Simulation summary

LAK on r²SCAN geometries run on F-substituted α-Ga₂O₃ (R-3c) ([F] = 1.3×10²¹ cm⁻³, 2.08% of O sites), neutral dopants arranged periodically, fixed undoped r2SCAN cell, without spin-orbit interaction (remark: the same calculation in HSE06 missed its lab check) finished: EF − EV = 5.018 eV, electron Drude effective mass = 0.440 m₀, intraband plasma frequency = 2.02 eV